Computed values

Task: estimate the RPBE on r2SCAN+rVV10 geometries result for one Nb atom on free-standing monolayer 1T-TiS2 with one S vacancy in the upper face (remark: the same calculation in r2SCAN+rVV10 missed its lab check).
Answer: energy relative to the free atom (at the transition state for passing through) -3.76 eV and energy relative to an adatom on the pristine sheet (at the transition state for passing through) 1.66 eV

Q: What does RPBE//r2SCAN+rVV10 give for the reaction O-H* + SiH3(NiPr2) → O-SiH3* + HNiPr2 (first ligand exchange) on hydroxylated rutile SnO2 (110) surface with terminal and bridging OH densities of 4.7 and 4.7 nm⁻² respectively (slab model with a 1.29 nm² lateral cell) (remark: not checked against measurements; other bonds change too; sensitive to the slab's thickness; the by-product is still bonded)?
A: The reaction energy (from the separated reactants to the adsorbed products, before desorption) is 0.77 eV and the desorption energy of the gaseous product is -1.27 eV.

Task: estimate the binary-encounter-Bethe (BEB) theory on G0W0 levels//ωB97X-D3(BJ) result for gaseous TiOBr2 (name: dibromooxotitanium) (remark: not checked against measurements).
Answer: peak total electron-impact ionization cross section 13.1 Å² and electron energy at the peak of the ionization cross section 68 eV

Task: estimate the PBE0-D3(BJ) on r2SCAN+rVV10 geometries result for the reaction Zn-O + HBr → Zn-Br + H-O of one molecule with one Zn-O bond in InGaZnO4 in the amorphous state (typical 1.97 Å reacting bond, attacked Zn 4-fold coordinated by O, leaving O bound to 1 Zn, 1 Ga and 2 In at 104°, 106° and 112° to the bond) (remark: a learned potential made the glass; the molecule falls apart with no barrier).
Answer: calculated gap of the cell at Γ (in the product) 3.35 eV

Q: What does DFT (r2SCAN) give for Ar migration by the interstitial mechanism in Ti5Si3 (space group P63/mcm) (at the highest saddle for diffusion in three dimensions, Ar next to 5 Ti and 2 Si, host Ti/Si displaced off the lattice sites)?
A: The Bader charge of Ar is -0.41 e and the Bader volume of Ar is 14.6 Å³.

Q: What does DD-r2SCAN give for aluminum-site silicon in α-Al2O3 (space group R-3c, No. 167) (spin state with total moment 1 μB for defect charge -2 and 0 μB for defect charge -3) (remark: such values missed their lab check)?
A: The relaxation energy (charge -2, from the geometry of charge -3) is 2.73 eV and the relaxation energy (charge -3, from the geometry of charge -2) is 1.96 eV.

Task: estimate the r2SCAN ΔSCF on r2SCAN+rVV10 geometries result for a surface Co atom (bonded to 9 Co, and to Ti of the adsorbate; 0.1 Å below the adsorbate-free surface's top heavy atom; one of 2 alike) beside the adsorbed product of the step TiCl3* → TiCl2* + Cl* (earlier: TiCl4 dissociates at its bond to Cl) on adsorbate-free Co(0001) (surface coverage 1.19 nm⁻²) (remark: its lab check passed, but had no case like this; the product may have lower forms; about the mean of a spin-split line).
Answer: core-level Co 2p3/2 binding-energy shift (relative to the substrate's own line) 0.09 eV, initial-state part of the Co 2p3/2 shift (relative to the substrate's own line) -0.09 eV and final-state (screening) part of the Co 2p3/2 shift (relative to the substrate's own line) 0.18 eV

Task: estimate the PBEsol on HSE06 geometries result for the scandium–fluorine complex (Sc_Hf–F_O) in monoclinic HfO2 (charge -1, spin 1/2, on the O site with 3 Hf at a mean 2.08 Å, about C1 symmetry, nucleus: Hf with 7 O at 2.05 to 2.24 Å, 3.39 Å from the atom with the most spin) (remark: hardly checked against measurements for such a metal; the orbital term is left out, and may be large; the isotropic part lacks core polarization).
Answer: isotropic ¹⁷⁷Hf hyperfine coupling a 16.7 MHz and axial ¹⁷⁷Hf hyperfine coupling b (A∥ = a + 2b) -1.19 MHz

Q: What does PBE0-D3(BJ) give for the gas-phase reaction [ZnMeI]2 → 2 ZnMeI (remark: not checked against measurements)?
A: The reaction entropy at 298 K and 1 bar is 128 J/(mol K).

Q: What does r2SCAN+rVV10 give for EtSH adsorbed on AlN(10-10), with one NH2 on each top Al and one H on each top N (coverage 1.08 × 10¹⁴ cm⁻², molecular state) (remark: not checked against measurements)?
A: The adsorption energy (negative if bound) is -0.47 eV.

Task: estimate the DFT (r2SCAN) result for an O atom (bonded to 3 In and 1 Ga; 3.98 Å from the defect) at interstitial H (charge -1; as H on metal; nearest metals Ga at 1.8 Å, In at 2.0 Å, In at 2.7 Å, Ga at 3.2 Å and In at 3.4 Å) in non-crystalline In-Ga oxide of metal composition In:Ga = 1:2 (remark: such values missed their lab check; a learned potential made the glass; usually not the lowest form at this charge).
Answer: quadrupole coupling C_Q of ¹⁷O 3.05 MHz and field-gradient asymmetry η 0.60

Task: estimate the DFT (r2SCAN) result for an O atom (bonded to 1 In, 1 Ga and 1 Zn; 2.54 Å from the defect) at interstitial H (charge -1; as a hydroxyl; nearest metals Zn at 2.3 Å, Zn at 2.5 Å, Ga at 2.6 Å, Ga at 2.6 Å and Zn at 2.7 Å) in amorphous InGaZnO_x (In/Ga/Zn molar ratio 1/3/6) (remark: such values missed their lab check; a learned potential made the glass; it may ionize in a larger cell; metals trap two of the electrons, and in HSE06 such forms are almost never as stable as charge +1).
Answer: quadrupole coupling C_Q of ¹⁷O 3.84 MHz and field-gradient asymmetry η 0.43

Q: What does DFT (r2SCAN) give for an extra O atom in amorphous Cu50Zr50 (in one cell, at the most stable site, with nearby atoms Zr 2.26, Zr 2.26, Zr 2.30, Zr 2.34, Zr 2.37, Zr 2.40 Å away) (remark: a most stable site has a host atom moved to another place, and a lower one may have been missed; a learned potential made the glass)?
A: The Bader charge of O is -1.48 e, the rough partial volume of O is -1.2 Å³, the change in the cell's magnetic moment on adding O is -1.44 μB and the largest displacement of a host atom (one of Cu) is 2.41 Å.

Q: What does r2SCAN with HSE06 band edges give for lanthanum-site copper in hexagonal La2O3 (remark: this method missed its lab check on levels)?
A: The zero phonon line (electron capture at charge -1) is 2.83 eV, the relaxation energy (electron capture at charge -1) is 1.91 eV, the mean phonon energy (electron capture at charge -1) is 38 meV, the lower bound on the Huang Rhys factor (electron capture at charge -1) is 50.6, the classical barrier to nonradiative capture (electron capture at charge -1) is 0.11 eV and the emission width at 300 K (electron capture at charge -1) is 0.80 eV.

Task: estimate the r2SCAN on r2SCAN+rVV10 geometries result for 2H-WS2 (P63/mmc) with Te on 6.25% of the S sites (2.3×10²¹ cm⁻³) (bulk layered crystal, periodic array of neutral dopants, at the undoped r2SCAN+rVV10 lattice, no spin-orbit coupling) (remark: the same calculation in HSE06 missed its lab check; other states lie between the host-like edges).
Answer: calculated change in the band gap on doping (between the host-like band edges) -0.110 eV

Q: What does hybrid DFT (HSE06) give for Cr on Hf's site in HfZrO4 (space group Pc) (polar orthorhombic phase, Hf and Zr in alternate (001) planes, charge -1, spin 3/2, about C1 symmetry, nucleus: O with 1 Cr at 2.10 Å, 2 Zr at 2.13 to 2.30 Å and 1 Hf at 2.24 Å, 2.1 Å from the atom with the most spin)?
A: The isotropic ¹⁷O hyperfine coupling a is 2.51 MHz, the axial ¹⁷O hyperfine coupling b (A∥ = a + 2b) is 0.94 MHz, the net spin on the atom (in its Voronoi cell) is 0.006 electrons, the net s spin on the atom (in its PAW sphere) is -0.001 electrons and the net p spin on the atom (in its PAW sphere) is -0.010 electrons.

Q: What does ωB97X-D3(BJ) give for the protonolysis reaction Zn(C2H5)2(g) + H2O2(g) → Zn(C2H5)(OOH)(g) + C2H6(g)?
A: The reaction entropy at 298 K and 1 bar is -2.3 J/(mol K) and the zero-point contribution to the reaction enthalpy is 1.4 kJ/mol.

Task: estimate the LC-ωPBE-D3(BJ)/SMD//B3LYP-D4 result for the aqueous oxidation of the Si-Ge bond of Si(GeH3)(OH)2-GeH3 (a cluster model of SiGe) by HO2⁻ (2 further explicit waters, etchant at 1 mol/L, multistep oxidation) (remark: this method missed its lab check; no saddle was found, so a constrained structure stands in for it).
Answer: Gibbs energy of the first transition state relative to the separated reactants (Si-O forms, 25 °C) 29.3 kJ/mol

Q: What does r2SCAN+rVV10 give for Bi/Ru(0001) (single adatom)?
A: The distance to the nearest Ru atom (at its lowest site) is 2.73 Å, the height above the clean surface's outermost atom (at its lowest site) is 2.21 Å, the Bader charge (at its lowest site) is 0.24 e, the magnitude of its Hirshfeld spin moment (at its lowest site) is 0.00 μB and the energy in the hcp hollow less that in the fcc hollow is -0.030 eV.

Q: What does DFT (r2SCAN) give for the gallium–gallium complex (Ga_Mg–Ga_Mg) in MgO (space group Fm-3m, No. 225) (lowest-energy structure taken separately for each charge) (remark: the pair may not be bound; not checked against measurements)?
A: The transition level above valence band (+2/0) is 4.49 eV, the pressure coefficient of the transition level's height above the valence band (+2/0) is 36 meV/GPa and the pressure coefficient of the transition level's depth below the conduction band (+2/0) is 25 meV/GPa.

Q: What does optB86b-vdW on r2SCAN geometries give for dissolved Co in Pd2Si (space group P-62m) (rich limits set by the pure elements or spontaneous vacancies, ignoring other compounds) (remark: the same calculation in r2SCAN missed its lab check; this route is in doubt)?
A: The equilibrium activation energy of diffusion by Pd vacancies, from its most stable site (Pd-rich) is 3.23 eV and the equilibrium activation energy of diffusion by Pd vacancies, from its most stable site (Si-rich) is 2.15 eV.

Task: estimate the PBEsol ΔSCF on HSE06 geometries result for an O atom (bonded to 4 Zr at 2.07 to 2.78 Å; 3.1 Å from the defect's centre; 5.9 Å into the amorphous ZrO2 from the other interface) at an O vacancy (charge +2; 5.7 Å into the amorphous ZrO2 from the interface) in a stack of a-ZrO2 on a-Al2O3 (remark: atoms' shifts narrowly missed their lab check; one small model of the interface; includes a wider rearrangement of the stack).
Answer: core-level O 1s binding-energy shift (relative to the same atom without the defect) 0.70 eV, initial-state part of the O 1s shift (relative to the same atom without the defect) 0.64 eV and final-state (screening) part of the O 1s shift (relative to the same atom without the defect) 0.06 eV

Q: What does DFT (r2SCAN) give for polar o-Hf0.5Zr0.5O2 co-doped on the cation sublattice with Ba (3.12%) and Ta (6.25%) (relaxed lattice parameters and positions (zero stress), one Zr15Hf14Ta2BaO64 SQS, no configurational averaging) (remark: not checked against measurements)?
A: The calculated band gap (counting any defect levels) is 3.90 eV.

Task: estimate the DFT (r2SCAN) result for an O atom (bonded to 4 Zn; 3.78 Å from the defect) at an O vacancy holding one H (charge -1; as H on metal; the missing O was bonded to 1 In and 3 Zn; nearest metals Zn at 1.8 Å, Zn at 2.0 Å, Zn at 2.2 Å, In at 2.7 Å and Zn at 3.0 Å) in amorphous In-Zn oxide (In:Zn = 1:5) (remark: not checked against measurements; a learned potential made the glass; it may ionize in a larger cell; metals trap two of the electrons, and in HSE06 such forms are almost never as stable as charge +1; includes a lasting rearrangement of the glass; without the cell's charged background, about 0.2 eV higher per unit of positive charge; with the core hole its sign may differ).
Answer: initial-state O 1s binding-energy shift (relative to its element's mean in the defect-free film) -0.51 eV and initial-state O 1s binding-energy shift (relative to the same atom without the defect) -0.37 eV